Simulation summary

formula	space group	case	functional	remark	result	lab value
VO2 (vanadium dioxide)	-	freestanding sheet, in the unit cell of WO2	PBE+U	-	mean density of states in a window of roughly ±0.2 eV centred on EF 0.100 states/eV per atom; DOS spin polarization near EF 99.99 %; largest single-site spin moment (m_max) 1.102 Bohr magnetons	-
Ta5ZrC6	P2/m, monoclinic	-2% biaxial strain parallel to (001)	PBEsol	-	computed energy gap 0.00 eV	-
SnMgAs2	R3m, rhombohedral	-1.5% [0001] uniaxial strain	PBEsol	-	⟨ε⊥⟩ 0.327 %	-
ZnCuH2	P4/mmm, tetragonal	-	PBEsol	-	cell volume per atom 8.4 Å³/atom	-
Th2SbN2	I4/mmm, tetragonal	-1% biaxial strain parallel to (001)	PBEsol	without LO-TO splitting	highest Γ-point phonon frequency 569 cm⁻¹	-
Re2MoO9	Cmmm	-	PBE	-	cell volume per atom 15.1 Å³/atom	-
famatinite Cu3SbS4	I-42m, tetragonal	-3% biaxial strain parallel to (100)	LDA	-	mean density of states in a window of roughly ±0.2 eV centred on EF 0.252 states/eV per atom; strain energy 9.608 meV atom⁻¹; average in-plane stress (tensile positive) -2.791 GPa	-
Ni3Ga	Fm-3m	-	LDA	doubtful: the cell is unstable against strain in DFT	elastic modulus C11 201.5 GPa; elastic modulus C12 249.7 GPa; elastic modulus C44 152.4 GPa	-
Ti3SiO8	C2/m, monoclinic	in the unit cell of Sn3SiO8	PBEsol	-	nearest-neighbor distance averaged over all atoms 1.930 Å; mean bond length between the Ti site and its 6 nearest neighbours 2.036 Å	-
MoVTaO8	P1, triclinic	P1 configuration, 100% heteroatomic pairs	r2SCAN	doubtful: the cells may differ in a second way, such as a distortion that only some of them made, so their differences needn't come from the stated change	total energy with respect to the Cm-ordered phase 1.832 meV atom⁻¹	-
Ni2Ru3	P4/mmm, tetragonal	-	SevenNet-0 (machine-learned potential)	-	elastic modulus C44 48.74 GPa; Poisson's ratio (Voigt–Reuss–Hill average) 0.421; longitudinal sound velocity vl (polycrystalline) 5.294 km s⁻¹; polycrystalline transverse sound velocity 1.952 km s⁻¹; Debye temperature (elastic) 282.3 K	-
MgO (magnesium oxide)	-	under uniaxial strain of +3% in the [111] direction, other dimensions fixed	PBEsol	-	nearest-neighbor distance averaged over all atoms 2.126 Å; shortest Mg–X distance (X in the first shell) 2.126 Å; longest center-to-vertex distance in the Mg coordination polyhedron 2.126 Å	-
AlCrTiC	P-3m1, trigonal	+2% equibiaxial strain in (0001), other strain components zero	r2SCAN	-	mean density of states in a window of roughly ±0.2 eV centred on EF 0.435 states/eV per atom	-
hcp Mg	P63/mmc	+2.25% uniaxial strain along [11-20], other dimensions held	EAM (force field)	-	strain energy 2.541 meV atom⁻¹; applied uniaxial stress (σ > 0 for tension) 1.583 GPa	-
Y3Sc4InN8	Pm	-	PBE	-	ΔHf -1.52 eV/atom	-
B3NP2	Imm2, orthorhombic	+3% biaxial strain parallel to (100)	PBEsol	-	harmonic mean of the directional hole effective masses 0.290 m_e; strain energy 28.58 meV atom⁻¹; average in-plane stress (tensile positive) 15.41 GPa	-
Ga6NSb5	Cm, monoclinic	-	PBEsol	-	ΔHf 0.00 eV/atom	-
Mn22WB6	F-43m, cubic	-	PBE	-	computed k-mesh bandgap (can be wider than the actual bandgap, values under 0.1 eV given as 0) 0.00 eV	-
ZnMg7O8	P2/m, monoclinic	+3% biaxial strain parallel to (010)	revPBE+D3(BJ)	-	computed direct gap Eg,dir 3.227 eV	-
In3PAs2	I-4m2	-	GFN1-xTB (tight binding)	-	elastic modulus C44 21.50 GPa; Poisson's ratio (Voigt–Reuss–Hill average) 0.366; HV (empirical estimate) 2.547 GPa; longitudinal sound velocity vl (polycrystalline) 3.887 km s⁻¹; polycrystalline transverse sound velocity 1.787 km s⁻¹; Debye temperature (elastic) 198.6 K	-
ZrS3	P21/m	on the lattice of TiS3	PBE+D3(BJ)	-	bulk modulus 90 GPa	-
CrBe2	P63/mmc, hexagonal	-0.8% biaxial strain parallel to (10-10)	PBE	doubtful	c lattice constant 6.851 Å; mass density 4.439 g/cm^3; nearest-neighbor distance averaged over all atoms 2.192 Å; shortest Cr–X distance (X in the first shell) 2.446 Å; longest center-to-vertex distance in the Cr coordination polyhedron 2.596 Å; out-of-plane strain ε⊥ for the (10-10) orientation 0.326 %	unstrained CrBe2 (C14, P63/mmc): a = 4.26, c = 6.96 Å; unstrained CrBe2 (P63/mmc): density = 4.245 g/cm³ (X-ray density)
FeScS3	Pm-3m, cubic	-	PBEsol	-	mass density 3.801 g/cm^3; nearest-neighbor distance averaged over all atoms 2.390 Å; length of lattice vector a 4.415 Å; mean bond length between the Sc site and its 12 nearest neighbours 3.122 Å	-
PbO (lead(II) oxide)	-	freestanding sheet	SevenNet-0 (machine-learned potential)	-	lowest zone-center optical phonon frequency (negative if imaginary) 70.78 cm⁻¹	-
GeAsSe	-	freestanding sheet	HSE06+D3(BJ)	-	valence band maximum below the vacuum level 6.23 eV	-
NbTaN2	P-6m2, hexagonal	-	PET-OMAD-S (machine-learned potential)	-	E − E(Amm2 order, 58% unlike pairs) 0.832 meV atom⁻¹	-
alpha-quartz SiO2	P3121	-1% biaxial strain in the (0001) plane	non-SCC DFTB (tight binding)	-	strain energy 0.604 meV atom⁻¹; average in-plane stress (tensile positive) -0.798 GPa	-
Ta2ScYO8	P2, monoclinic	+0.5% biaxial strain parallel to (001)	PBEsol	-	cell volume per atom 12.2 Å³/atom	-
NiCoRu2	P2/m, monoclinic	-	AM05	doubtful: it includes the strain energy of another functional's geometry	ΔHf 0.42 eV/atom	-
ZnCdSe2	Cm, monoclinic	-2.4% equibiaxial strain in (001), other strain components zero	PBEsol	-	CBM effective mass 0.08 m_e	-
Mn5Co9	P3m1, trigonal	-	PET-OMat-S (machine-learned potential)	-	modulus of rigidity (Hill average) 116.0 GPa; Young's modulus (Voigt–Reuss–Hill average) 225.1 GPa; elastic modulus C11 237.0 GPa; elastic modulus C12 7.29 GPa; elastic modulus C13 -28.84 GPa; elastic modulus C33 264.5 GPa	-
Cs2NaLaCl6	P4/mmm	P4/mmm order with 33% unlike pairs	PBEsol+D3(BJ)	-	computed energy gap 2.95 eV	-